bare TiN(100), surface Ti atom (bonded to 5 N, and to N of the adsorbate; 0.1 Å below the adsorbate-free surface's top heavy atom) beside intact adsorbed SiH3(NMe2), coverage 0.86 per nm² by r²SCAN ΔSCF on r²SCAN+rVV10 geometries (remark: its lab check passed, but had no case like this; its calibration, in a metal, may not carry over) => Ti 2p3/2 binding energy (referenced to the Fermi level, calibrated to one measured line) 454.76 eV
hydroxyl-covered anatase TiO2(001) with a terminal OH density of 4.7 × 10¹⁴ cm⁻², surface Ti atom (bonded to 5 O, and to F of the adsorbate; 1.6 Å below the adsorbate-free surface's top heavy atom; one of 2 alike) beside reacted XeF2 (split into Xe (with no bond to the surface) and 2 × F (on Ti)), adsorption density 0.78 nm⁻² by PBEsol ΔSCF on r²SCAN+rVV10 geometries (remark: its lab check passed, but had no case like this; the real surface's full reconstruction is left out; its calibration, in a metal, may not carry over; other products may be lower; less sure for a transition metal in a compound) => Ti 2p3/2 BE (vs. E_vac of the adsorbate-free surface, one-point calibration to experiment) 463.06 eV